Simulation summary

- Cu2ZnGeTe4 (space group I-4), Sn substituting for Cu (site 1 of 2), 1 in 10: DFT (PBEsol) substitution energy E_sub 1.36 eV